r²SCAN predicts that BaMg2SbBi (P3m1) has an energy of formation of -0.88 eV per atom.
HSE gives Ta10MoW (P-1) an energy of formation of -0.06 eV per atom.
GGA-PBEsol predicts that VMoC (P31m) has an energy of formation of -0.40 eV per atom.
RPA@r2SCAN predicts that VRuAs (F-43m) has an energy of formation of -0.40 eV per atom.
r²SCAN predicts that KSnP (P3m1) has an energy of formation of -0.44 eV per atom.
r²SCAN gives Cd3MgSe4 (R3m) an energy of formation of -0.94 eV per atom.
DFT-LDA gives Zr2HfN3 (Immm) (remark: doubtful: it includes the strain energy of another functional's geometry) an energy of formation of -2.19 eV per atom.
GGA-PBEsol predicts that Pb5S4Te (C2/m) has an energy of formation of -0.51 eV per atom.